*CHCHCHCHCH + *O → *CHCHCHCHC + *OH on Ru(0001) by rev-vdW-DF2 (remark: this method missed its lab check) -> activation energy relative to the separately adsorbed reactants 1.39 eV